First-principles data

## rock salt ZrN [Fm-3m, #225], +1.2% (001) biaxial strain
PET-MAD-S 1.6 (machine-learned potential) results
E_strain: 5.589 meV atom⁻¹
mean biaxial stress (tension positive): 5.912 GPa

## Ga2In6Te7S [Amm2, #38], uniaxial strain ε = +1% along [100]
PBE results
E_strain: 0.453 meV atom⁻¹
uniaxial stress σ (positive in tension): 0.492 GPa

## Ni5Lu [P6/mmm, #191], (11-20)-plane biaxial strain: +2.4%, cell clamped out of plane
MACE-MPA-0 (machine-learned potential) results
E_strain: 17.02 meV atom⁻¹
mean biaxial stress (tension positive): 7.995 GPa

## HgCd2Te3 [C222, #21], +3% (001) biaxial strain
Stillinger-Weber (force field) results
E_strain: 10.42 meV atom⁻¹
mean biaxial stress (tension positive): 1.600 GPa

## GaAlNP [Pmc21], +0.75% biaxial strain in the (001) plane
RPBE+D3 results
E_strain: 1.333 meV atom⁻¹
mean biaxial stress (tension positive): 1.842 GPa

## perovskite ZrBaS3, +1% (100) biaxial strain
PBEsol results
E_strain: 1.268 meV atom⁻¹
mean biaxial stress (tension positive): 0.861 GPa

## Br2Cl3F3 [Cm], -3.6% uniaxial strain along [010]
PET-MAD-S 1.6+D3(BJ) (machine-learned potential) results
E_strain: 1.711 meV atom⁻¹
uniaxial stress σ (positive in tension): -0.759 GPa

## SnSi2O6 [C2, #5], (001)-plane biaxial strain: +1.6%, cell clamped out of plane
PBEsol results
E_strain: 0.748 meV atom⁻¹
mean biaxial stress (tension positive): 0.921 GPa

## SnTiBa2O6 [P4/mmm, #123], -0.8% (100) biaxial strain
PBEsol results
E_strain: 1.993 meV atom⁻¹
mean biaxial stress (tension positive): -2.788 GPa

## zinc-blende SiGe [F-43m], +0.5% biaxial strain in the (001) plane
PBE results
E_strain: 0.487 meV atom⁻¹
mean biaxial stress (tension positive): 0.704 GPa

## 2H-SnS2 [P-3m1], +1% biaxial strain in the (0001) plane, other dimensions held
PBE+D3(BJ) results
E_strain: 1.921 meV atom⁻¹
mean biaxial stress (tension positive): 1.524 GPa

## Hg2SSe [P3m1, #156], +3% (0001) biaxial strain
SevenNet-0 (machine-learned potential) results
E_strain: 10.50 meV atom⁻¹
mean biaxial stress (tension positive): 1.881 GPa

## chalcopyrite TlCuSe2, -0.75% (001) biaxial strain
MACE-MPA-0 (machine-learned potential) results
E_strain: 0.367 meV atom⁻¹
mean biaxial stress (tension positive): -0.294 GPa

## MgGeN2 [P3m1, #156], +1% (0001) biaxial strain
PBEsol results
E_strain: 2.192 meV atom⁻¹
mean biaxial stress (tension positive): 3.024 GPa

## Ti3CaBa2O9 [Amm2, #38], -0.75% (001) biaxial strain
rigid-ion Morse (force field) results
remark: doubtful
E_strain: 1.525 meV atom⁻¹
mean biaxial stress (tension positive): -2.668 GPa

## SnGe3O8 [Immm, #71], uniaxial strain ε = -0.8% along [010]
PET-OMat-S+D3(BJ) (machine-learned potential) results
E_strain: 0.733 meV atom⁻¹
uniaxial stress σ (positive in tension): -2.889 GPa

## SnGeS2Se2, sheet, +2% uniaxial strain along a shortest lattice vector
PBEsol results
E_strain: 2.938 meV atom⁻¹
uniaxial stress (tension positive): 1.234 N/m

## MoSe2, sheet, -3% biaxial strain in its plane
PET-OMAD-S (machine-learned potential) results
E_strain: 26.59 meV atom⁻¹
avg. in-plane σ2D (tension > 0): -4.850 N/m

## hexagonal VBaSe3, +2% (0001) biaxial strain
PET-OMat-S (machine-learned potential) results
E_strain: 5.014 meV atom⁻¹
mean biaxial stress (tension positive): 1.506 GPa

## Al2Ti [Cmmm, #65], uniaxial strain ε = -2% along [010]
EAM (force field) results
E_strain: 2.319 meV atom⁻¹
uniaxial stress σ (positive in tension): -2.205 GPa

## CrYO3 [Pnma, #62], -1% (100) biaxial strain
MACE-MPA-0+D3(BJ) (machine-learned potential) results
remark: not the ground state
E_strain: 2.103 meV atom⁻¹
mean biaxial stress (tension positive): -3.027 GPa

## NiPtCoFe [Pmmm, #47], uniaxial strain ε = +1.5% along [010]
EAM (force field) results
E_strain: 0.609 meV atom⁻¹
uniaxial stress σ (positive in tension): 1.138 GPa

## Al3InAs4 [R3m, #160], -0.8% (0001) biaxial strain
SevenNet-l3i5 (machine-learned potential) results
E_strain: 1.213 meV atom⁻¹
mean biaxial stress (tension positive): -0.970 GPa

## Sn2Co2MgS2 [C2/m, #12], -4.5% (001) biaxial strain
PET-OMat-S (machine-learned potential) results
E_strain: 27.03 meV atom⁻¹
mean biaxial stress (tension positive): -6.132 GPa

## K2TaNbO6 [Pm], +4.5% uniaxial strain along [001], other dimensions held
PBEsol results
E_strain: 11.21 meV atom⁻¹
uniaxial stress σ (positive in tension): 5.551 GPa

## SnSi2Ge3 [I-4m2, #119], -1.5% (001) biaxial strain
GFN1-xTB (tight binding) results
E_strain: 3.498 meV atom⁻¹
mean biaxial stress (tension positive): -1.541 GPa

## FePtNi6 [P4/mmm], +1% uniaxial strain along [110]
EAM (force field) results
E_strain: 0.594 meV atom⁻¹
uniaxial stress σ (positive in tension): 1.682 GPa

## MgS [P63mc, #186], (0001)-plane biaxial strain: +2%, cell clamped out of plane
PET-OMat-S (machine-learned potential) results
E_strain: 7.116 meV atom⁻¹
mean biaxial stress (tension positive): 2.354 GPa

## GaInSSe, freestanding sheet, biaxially strained in plane by +1.5%
PBEsol results
E_strain: 3.182 meV atom⁻¹
avg. in-plane σ2D (tension > 0): 1.167 N/m

## Nb2Ba4O9 [P63/m, #176], +0.8% (0001) biaxial strain
PET-MAD-S 1.6 (machine-learned potential) results
E_strain: 1.007 meV atom⁻¹
mean biaxial stress (tension positive): 1.144 GPa

## HfSSe [P21/m, #11], uniaxial strain ε = -1.6% along [001]
r2SCAN+rVV10 results
E_strain: 2.591 meV atom⁻¹
uniaxial stress σ (positive in tension): -2.112 GPa

## In2Ga2Se3Te [P3m1], +3.6% shear strain between [11-20] and [0001]
PBE+D3(BJ) results
E_strain: 0.991 meV atom⁻¹
shear stress σs: 0.300 GPa